Computed values

monolayer boron phosphide on a polar monolayer of α-In2Se3-type Ga2Se3, 2×2 on √3×√3 cells, rotated by 30°, the polar layer strained to fit by r2SCAN+rVV10 (remark: not checked against measurements) -> biaxial strain of the α-In2Se3-type Ga2Se3 layer -2.19 %, absolute value of the vacuum potential step across an isolated α-In2Se3-type Ga2Se3 layer held at this lattice 1.340 V, biaxial strain of the boron phosphide layer 0.00 %